* amorphous InGaZnO$_{4}$ with a low mass density of 4.75 g cm⁻³, O atom (bonded to 2 In and 1 Zn; 2.61 Å from the defect) at interstitial H (charge -1; as a hydroxyl; nearest metals Zn at 2.4 Å, In at 2.5 Å, Zn at 2.5 Å, Zn at 2.9 Å and Ga at 3.1 Å): r²SCAN (remark: such values missed their lab check; a learned potential made the glass; metals trap two of the electrons, and in HSE06 such forms are almost never as stable as charge +1) quadrupole coupling C_Q of ¹⁷O 6.33 MHz, field-gradient asymmetry η 0.51
* amorphous In-Ga-Zn oxide (In:Ga:Zn = 3:1:2), O atom (bonded to 2 In and 2 Zn at 1.93 to 2.19 Å), defect-free, quenched sample 2: HSE06 on r2SCAN geometries (remark: such values missed their lab check; a learned potential made the glass) quadrupole coupling C_Q of ¹⁷O -2.18 MHz
* amorphous In-Ga-Zn oxide (In:Ga:Zn = 2:1:2), O atom (bonded to 1 In and 2 Ga at 1.88 to 2.31 Å), defect-free, quenched sample 1: r2SCAN with semicore states (remark: such values missed their lab check; a learned potential made the glass) quadrupole coupling C_Q of ¹⁷O 5.21 MHz
* amorphous indium gallium oxide with an atomic In:Ga ratio of 3:1, O atom (bonded to 3 In and 1 Ga at 1.92 to 2.39 Å), quenched structure 1, no defects: HSE06 on r2SCAN geometries (remark: such values missed their lab check; a learned potential made the glass) quadrupole coupling C_Q of ¹⁷O 4.47 MHz
* amorphous In-Ga-Zn oxide (In:Ga:Zn = 3:1:1), O atom (bonded to 4 In; 2.98 Å from the defect) at an O vacancy (charge 0; the missing O was bonded to 3 In; nearest metals In at 1.9 Å, In at 1.9 Å, In at 2.0 Å, Ga at 3.5 Å and In at 3.8 Å): LAK on r2SCAN geometries (remark: such values missed their lab check; a learned potential made the glass) quadrupole coupling C_Q of ¹⁷O 0.87 MHz
* amorphous phase of In-Ga-Zn-O with 5:1:6 cation stoichiometry, O atom (bonded to 2 In and 2 Zn; to 1 In and 2 Zn without the defect; 2.96 Å from the defect) at an O vacancy holding two H (charge 0; as two H on metals; the missing O was bonded to 2 In and 1 Ga; nearest metals Ga at 1.8 Å, In at 2.1 Å, Zn at 3.0 Å, In at 3.2 Å and Zn at 3.4 Å): LAK on r2SCAN geometries (remark: such values missed their lab check; a learned potential made the glass; includes a lasting rearrangement of the glass) quadrupole coupling C_Q of ¹⁷O -2.49 MHz
* amorphous indium zinc oxide with an atomic In:Zn ratio of 1:1, O atom (bonded to 3 In and 1 Zn at 1.89 to 2.39 Å), quenched structure 4, no defects: LAK on r2SCAN geometries (remark: such values missed their lab check; a learned potential made the glass) quadrupole coupling C_Q of ¹⁷O 2.17 MHz
* amorphous phase of In-Ga-Zn-O with 1:1:2 cation stoichiometry, O atom (bonded to 1 In, 1 Ga and 2 Zn; 3.02 Å from the defect) at interstitial H (charge -1; as a hydroxyl; nearest metals In at 2.5 Å, In at 2.6 Å, In at 2.8 Å, Zn at 2.8 Å and Ga at 3.0 Å): LAK on r2SCAN geometries (remark: such values missed their lab check; a learned potential made the glass; metals trap two of the electrons, and in HSE06 such forms are almost never as stable as charge +1; includes a lasting rearrangement of the glass) quadrupole coupling C_Q of ¹⁷O -1.12 MHz
* amorphous phase of In-Ga-Zn-O with 4:1:1 cation stoichiometry, O atom (bonded to 3 In and 1 Zn at 2.06 to 2.20 Å), quenched structure 3, no defects: HSE06 on r2SCAN geometries (remark: such values missed their lab check; a learned potential made the glass) quadrupole coupling C_Q of ¹⁷O 3.11 MHz